{"compound": "Cu1 Ga2 Li6 (123̄2)", "space_group": "R3̄m", "method": "r²SCAN", "remark": "perhaps lowered by a distortion", "specific surface energy [J/m^2]": 0.64}
{"compound": "Ba1 H1 O4 Rb1 Si1", "space_group": "P2₁", "method": "HSE06", "calculated Eg^dir [eV]": 5.56}
{"compound": "Ca2 Ge1 Pd2", "space_group": "Fdd2", "method": "r²SCAN", "rigidity modulus [GPa]": 26, "Young's modulus [GPa]": 69}
{"compound": "Co2 Ge1 (100)", "space_group": "Pnma", "method": "r²SCAN", "vacuum work function [eV]": 4.55}